Compound	System	Functional	Remark	Result
cleavage of hydrogen from surface-bound AlHF, with AlF and H both staying adsorbed, on NiAl(100) terminated by aluminum	-	harmonic transition-state theory on rev-vdW-DF2	this method missed its lab check on barriers	log10 k_fwd (s⁻¹) at 200 °C 9.5; log10 k_fwd (s⁻¹) at 300 °C 10.2; log10 k_fwd (s⁻¹) at 400 °C 10.6; log10 of the reverse rate constant in s⁻¹ at 300 °C, per site at unit coverages 7.6
Al(C2H5)Cl2* → Al(C2H5)Cl* + Cl* on Al/Cu-terminated θ-CuAl2(101)	-	harmonic transition-state theory on RPBE//rev-vdW-DF2	-	log10 k_fwd (s⁻¹) at 200 °C 12.5; log10 k_fwd (s⁻¹) at 300 °C 12.5; log10 k_fwd (s⁻¹) at 400 °C 12.6; log10 of the reverse rate constant in s⁻¹ at 300 °C, per site at unit coverages 12.0; log10 of the reactive sticking probability at 300 °C -0.6
H abstraction, Mo((CH3)3CN)2(N(CH3)2)2(ads) → Mo((CH3)3CN)2(CH3NCH2)(N(CH3)2)(ads) + H(ads), on Mo(110) with 14.3 Si atoms/nm² preadsorbed	1.75 nm² cell	harmonic transition-state theory on rev-vdW-DF2	this method missed its lab check on clean surfaces' barriers; an adsorbed state may be short-lived	log10 k_fwd (s⁻¹) at 200 °C -3.2; log10 k_fwd (s⁻¹) at 300 °C -0.3; log10 k_fwd (s⁻¹) at 400 °C 1.7
CH3CH(CH3)OH* dissociation to CH3CH(CH2)OH* + H* on PF3/Ir(111) with 2.9 PF3 species/nm²	1.03 nm² cell	harmonic transition-state theory on rev-vdW-DF2	this method missed its lab check on clean surfaces' barriers; may be too fast, as any rise to the separated fragments isn't counted	log10 k_fwd (s⁻¹) at 200 °C 5.5; log10 k_fwd (s⁻¹) at 300 °C 6.6; log10 k_fwd (s⁻¹) at 400 °C 7.4
reaction O2* → 2 O* on Ru(10-15) precovered with 0.6 cymene per nm²	1.69 nm² cell, cymene: p-cymene	harmonic transition-state theory on optB88-vdW//rev-vdW-DF2	the same calculation in rev-vdW-DF2 missed its lab check on clean surfaces' barriers; an adsorbed state may be short-lived; it may split as it lands; the search may have missed a lower arrangement of the layer	log10 k_fwd (s⁻¹) at 200 °C 12.3; log10 k_fwd (s⁻¹) at 300 °C 12.4; log10 k_fwd (s⁻¹) at 400 °C 12.5
H2O2* → OOH* + H* on Rh(111) precovered with 6.0 Cl/nm²	1.01 nm² cell	harmonic transition-state theory on r2SCAN+rVV10//rev-vdW-DF2	the same calculation in rev-vdW-DF2 missed its lab check on clean surfaces' barriers; an adsorbed state may be short-lived; the slab's lower magnetic state isn't used	log10 k_fwd (s⁻¹) at 200 °C 5.8; log10 k_fwd (s⁻¹) at 300 °C 6.9; log10 k_fwd (s⁻¹) at 400 °C 7.7; log10 of the reverse rate constant in s⁻¹ at 300 °C, per site at unit coverages 10.1
the reaction SiF4* → SiF3* + F* on Pt(111)	-	harmonic transition-state theory on optB88-vdW//rev-vdW-DF2	the same calculation in rev-vdW-DF2 missed its lab check on barriers	log10 k_fwd (s⁻¹) at 200 °C -0.4; log10 k_fwd (s⁻¹) at 300 °C 1.7; log10 k_fwd (s⁻¹) at 400 °C 3.2; log10 of the reverse rate constant in s⁻¹ at 300 °C, per site at unit coverages 10.9; log10 of the reactive sticking probability at 300 °C -10.7
elementary step CH2C(C)CH2* → CH2C(C)CH* + H* at the Al/Ru-terminated (110) surface of RuAl	-	harmonic transition-state theory on rev-vdW-DF2	this method missed its lab check on barriers	log10 k_fwd (s⁻¹) at 200 °C 7.3; log10 k_fwd (s⁻¹) at 300 °C 8.3; log10 k_fwd (s⁻¹) at 400 °C 9.0; log10 of the reverse rate constant in s⁻¹ at 300 °C, per site at unit coverages 7.1
reaction Al(Me-amd)Cl* → Al(Me-amd)* + Cl* on Al-terminated Ni2Al3(10-11)	Me-amd: N,N'-dimethylacetamidinate	harmonic transition-state theory on r2SCAN+rVV10//rev-vdW-DF2	the same calculation in rev-vdW-DF2 missed its lab check on barriers	log10 k_fwd (s⁻¹) at 200 °C 2.9; log10 k_fwd (s⁻¹) at 300 °C 4.6; log10 k_fwd (s⁻¹) at 400 °C 5.8; log10 of the reverse rate constant in s⁻¹ at 300 °C, per site at unit coverages 6.6
the reaction SiCl2CH3* → SiClCH3* + Cl* on Co/Si-terminated CoSi2(110)	-	harmonic transition-state theory on r2SCAN+rVV10//rev-vdW-DF2	the same calculation in rev-vdW-DF2 missed its lab check on barriers	log10 k_fwd (s⁻¹) at 200 °C 10.2; log10 k_fwd (s⁻¹) at 300 °C 10.5; log10 k_fwd (s⁻¹) at 400 °C 10.8; log10 of the reverse rate constant in s⁻¹ at 300 °C, per site at unit coverages 9.9
reaction Hf(CH3)2Cp2* → Hf(CH2)(CH3)Cp2* + H* on Si-terminated HfSi(210) (axes b < c < a)	-	harmonic transition-state theory on optB88-vdW//rev-vdW-DF2	the same calculation in rev-vdW-DF2 missed its lab check on barriers	log10 k_fwd (s⁻¹) at 200 °C 3.6; log10 k_fwd (s⁻¹) at 300 °C 5.2; log10 k_fwd (s⁻¹) at 400 °C 6.3; log10 of the reverse rate constant in s⁻¹ at 300 °C, per site at unit coverages 3.5; log10 of the reactive sticking probability at 300 °C -1.4
reaction HfH(cyclo[CCHCHCHCH])CpCl* → Hf(cyclo[CCHCHCHCH])CpCl* + H* on Hf/N-terminated HfN(100)	-	harmonic transition-state theory on rev-vdW-DF2	this method missed its lab check on barriers	log10 k_fwd (s⁻¹) at 200 °C 5.4; log10 k_fwd (s⁻¹) at 300 °C 6.8; log10 k_fwd (s⁻¹) at 400 °C 7.8; log10 of the reverse rate constant in s⁻¹ at 300 °C, per site at unit coverages 10.1